Crystal & Symmetry & Functional & Energy of mixing from SiS2 and SiTe2 in the I-42d structure [meV/atom] \\
\hline
monoclinic ordered SiTe0.5S1.5 & C2, #5 & DFT (LDA) & 28.44 \\
orthorhombic SiTeS & I2_12_12_1, #24 & RPA@r2SCAN & 41.58 \\